According to rSCAN, Al2B3N5 in Imm2, orthorhombic has a computed minimum vertical band gap of 3.834 eV.